harmonic transition-state theory on optB88-vdW//rev-vdW-DF2 gives surface decomposition of SiCl₂F* to SiClF* + Cl* on the Si termination of NbSi₂(10-12) (remark: the same calculation in rev-vdW-DF2 missed its lab check on barriers) a log10 of the rate constant of the forward reaction in s⁻¹ at 200 °C of 10.8, a log10 of the rate constant of the forward reaction in s⁻¹ at 300 °C of 11.1, a log10 of the rate constant of the forward reaction in s⁻¹ at 400 °C of 11.3 and a common logarithm of the rate constant of the back reaction in s⁻¹ per site, at 300 °C and unit coverages of 8.3.
r2SCAN+rVV10 gives an isolated slab with 6 metal-atom layers built from bulk P21/c HfO₂ in the (-111) orientation (bare, doped with 2 N for O and 1 O vacancy per 44 Å² cell, dopants in the outermost cation layer) (remark: not checked against measurements; the k-mesh can miss a band edge) an ionisation energy I for the face near the dopant sites of 5.90 eV, an ionisation energy of the far face of 6.27 eV, an EA (surface nearest the dopants) of 2.37 eV, an electron affinity (E_vac − EC), far face of 2.74 eV and a theoretical electronic band gap (counting any surface states) of 3.5 eV.
ωB97M-V//ωB97X-D3(BJ) gives the gas-phase dissociation ZnMe(OAc) → ZnMe + OAc (remark: not checked against measurements) a BDE(0 K) of 4.62 eV.
transition-state theory on rev-vdW-DF2//r2SCAN+rVV10 gives the reaction O-H* + HfCl4 → O-HfCl3* + HCl at a full inhibitor layer of (dimethylamino)trimethylsilane (bound by SiMe3(NMe2) + H* → SiC3H9* + C2H7N; 3.4 per nm²), less one molecule per cell, on OH-terminated amorphous InGaZnO₄ (6.9 OH nm⁻²) (1.16 nm² cell, gas at 10 Pa) (remark: not checked against measurements; from a constrained structure, not a true saddle; one patch of a glass that a learned potential made; the rate leaves out the wait in a deeper state, so may be far too fast; the slab has a lower form; the top may be a constrained point on the way into the layer; with estimated vibrations) a log10(net TOF / s⁻¹) at 150 °C, without competing reactions of -1.6, a log10(net TOF / s⁻¹) at 250 °C, without competing reactions of -1.4 and a log10(net TOF / s⁻¹) at 350 °C, without competing reactions of -1.2.